PI3 (phosphorus triiodide) in R-3, ε_[1-100] = -1%, uniaxial | HSE06 | calculated smallest direct gap: 2.876 eV